Simulation summary

Ti(N(CH3)2)2Cl2 adsorbed on Si-terminated C54-TiSi2(111); optB88-vdW//rev-vdW-DF2 (remark: the same calculation in rev-vdW-DF2 missed its lab check on binding energies); adsorption free energy in the harmonic approximation at 200 °C and 10 Pa -0.08 eV; adsorption free energy in the harmonic approximation at 300 °C and 10 Pa 0.27 eV; adsorption free energy in the harmonic approximation at 400 °C and 10 Pa 0.61 eV
CH3Br adsorbed on the Mo (111) facet; r2SCAN+rVV10//rev-vdW-DF2 (remark: the same calculation in rev-vdW-DF2 missed its lab check on binding energies); adsorption free energy in the harmonic approximation at 200 °C and 10 Pa 0.18 eV; adsorption free energy in the harmonic approximation at 300 °C and 10 Pa 0.39 eV; adsorption free energy in the harmonic approximation at 400 °C and 10 Pa 0.60 eV
Ni(iPr-amd)2 adsorbed on Ni/Si-terminated NiSi(111), iPr-amd: N,N'-diisopropylacetamidinate; r2SCAN+rVV10//rev-vdW-DF2 (remark: the same calculation in rev-vdW-DF2 missed its lab check on binding energies); adsorption free energy in the harmonic approximation at 200 °C and 10 Pa -2.13 eV; adsorption free energy in the harmonic approximation at 300 °C and 10 Pa -1.77 eV; adsorption free energy in the harmonic approximation at 400 °C and 10 Pa -1.41 eV
WOBr adsorbed on the W (110) facet; RPBE//rev-vdW-DF2 (remark: the same calculation in rev-vdW-DF2 missed its lab check on binding energies); adsorption free energy in the harmonic approximation at 200 °C and 10 Pa -3.90 eV; adsorption free energy in the harmonic approximation at 300 °C and 10 Pa -3.60 eV; adsorption free energy in the harmonic approximation at 400 °C and 10 Pa -3.30 eV
BH2N(C(CH3)(NCH3))(CH3) on Ru(10-11); optB88-vdW//rev-vdW-DF2 (remark: the same calculation in rev-vdW-DF2 missed its lab check on binding energies); adsorption free energy in the harmonic approximation at 200 °C and 10 Pa -2.05 eV; adsorption free energy in the harmonic approximation at 300 °C and 10 Pa -1.71 eV; adsorption free energy in the harmonic approximation at 400 °C and 10 Pa -1.38 eV
CH2CO adsorbed on the Ir (111) facet; optB88-vdW//rev-vdW-DF2 (remark: the same calculation in rev-vdW-DF2 missed its lab check on binding energies); adsorption free energy in the harmonic approximation at 200 °C and 10 Pa -0.34 eV; adsorption free energy in the harmonic approximation at 300 °C and 10 Pa -0.06 eV; adsorption free energy in the harmonic approximation at 400 °C and 10 Pa 0.22 eV
cyclo[CH(SiI3)CHCHCHCH] adsorbed on Si-terminated tetragonal MoSi2(112); r2SCAN+rVV10//rev-vdW-DF2 (remark: the same calculation in rev-vdW-DF2 missed its lab check on binding energies); adsorption free energy in the harmonic approximation at 200 °C and 10 Pa -0.64 eV; adsorption free energy in the harmonic approximation at 300 °C and 10 Pa -0.31 eV; adsorption free energy in the harmonic approximation at 400 °C and 10 Pa 0.01 eV
AlCpI2 adsorbed on Al/Ir-terminated IrAl(110); optB88-vdW//rev-vdW-DF2 (remark: the same calculation in rev-vdW-DF2 missed its lab check on binding energies; some starts fell apart, so it may be short-lived); adsorption free energy in the harmonic approximation at 200 °C and 10 Pa -1.87 eV; adsorption free energy in the harmonic approximation at 300 °C and 10 Pa -1.54 eV; adsorption free energy in the harmonic approximation at 400 °C and 10 Pa -1.22 eV
AlH3 adsorbed on the Al/Rh termination of RhAl(110); optB88-vdW//rev-vdW-DF2 (remark: the same calculation in rev-vdW-DF2 missed its lab check on binding energies); adsorption free energy in the harmonic approximation at 200 °C and 10 Pa -1.89 eV; adsorption free energy in the harmonic approximation at 300 °C and 10 Pa -1.67 eV; adsorption free energy in the harmonic approximation at 400 °C and 10 Pa -1.45 eV
Rh(CH2CHCHCH2)Cp adsorbed on Rh(211); optB88-vdW//rev-vdW-DF2 (remark: the same calculation in rev-vdW-DF2 missed its lab check on binding energies); adsorption free energy in the harmonic approximation at 200 °C and 10 Pa -2.52 eV; adsorption free energy in the harmonic approximation at 300 °C and 10 Pa -2.24 eV; adsorption free energy in the harmonic approximation at 400 °C and 10 Pa -1.96 eV
SiH3CH3 adsorbed on Ni-terminated δ-Ni2Si(100) (axes b < a < c); rev-vdW-DF2 (remark: this method missed its lab check on binding energies); adsorption free energy in the harmonic approximation at 200 °C and 10 Pa -0.60 eV; adsorption free energy in the harmonic approximation at 300 °C and 10 Pa -0.36 eV; adsorption free energy in the harmonic approximation at 400 °C and 10 Pa -0.12 eV
Al(N(CH3)2)Br2/Al3Sc(111) (Al/Sc-terminated); r2SCAN+rVV10//rev-vdW-DF2 (remark: the same calculation in rev-vdW-DF2 missed its lab check on binding energies); adsorption free energy in the harmonic approximation at 200 °C and 10 Pa -0.71 eV; adsorption free energy in the harmonic approximation at 300 °C and 10 Pa -0.42 eV; adsorption free energy in the harmonic approximation at 400 °C and 10 Pa -0.13 eV
HF on the γ-TiAl(110) surface terminated by Al; r2SCAN+rVV10//rev-vdW-DF2 (remark: the same calculation in rev-vdW-DF2 missed its lab check on binding energies; some starts fell apart, so it may be short-lived; the slab's lower magnetic state isn't used); adsorption free energy in the harmonic approximation at 200 °C and 10 Pa 0.63 eV; adsorption free energy in the harmonic approximation at 300 °C and 10 Pa 0.81 eV; adsorption free energy in the harmonic approximation at 400 °C and 10 Pa 0.99 eV
CH3C(CH2)OH adsorbed on Cu(111); r2SCAN+rVV10//rev-vdW-DF2 (remark: the same calculation in rev-vdW-DF2 missed its lab check on binding energies); adsorption free energy in the harmonic approximation at 200 °C and 10 Pa 0.38 eV; adsorption free energy in the harmonic approximation at 300 °C and 10 Pa 0.61 eV; adsorption free energy in the harmonic approximation at 400 °C and 10 Pa 0.85 eV